Simulation summary

Si (Fd-3m) with Al on 1.56% of the Si sites (7.7×10²⁰ cm⁻³), periodic array of neutral dopants, at the undoped r2SCAN lattice, no spin-orbit coupling by r2SCAN meta-GGA (remark: not checked against measurements) → dopant scattering potential for holes (rms matrix element times cell volume, between states 0.58 Å⁻¹ apart and 0.29 eV from the band edge) 76 eV Å³
InAs (F-43m) with Be on 3.12% of the In sites (5.6×10²⁰ cm⁻³), periodic array of neutral dopants, at the undoped r2SCAN+rVV10 lattice, no spin-orbit coupling by LAK on r²SCAN geometries (remark: not checked against measurements) → dopant scattering potential for holes (rms matrix element times cell volume, between states 0.52 Å⁻¹ apart and 0.24 eV from the band edge) 37 eV Å³